With PBE, we obtain for W6YP4Cl4 (space group P-1, no. 2) a lattice parameter along the a axis of 6.548 Å, a length of lattice vector b of 6.565 Å, a length of lattice vector c of 6.594 Å, a mass density of 8.573 g cm⁻³, a mean nearest-neighbour (NN) spacing of 2.487 Å and a shortest W nearest-neighbour distance of 2.448 Å.